Simulation summary

[r2SCAN+rVV10] orthorhombic AgMg2AlSe4 (silver magnesium aluminum selenide) [Pmn21]: elastic shear modulus = 17 GPa, elastic modulus = 46 GPa
[GGA-PBEsol] tetragonal SrCu2O2 (strontium copper oxide) [I41/amd]: elastic shear modulus = 29 GPa, elastic modulus = 78 GPa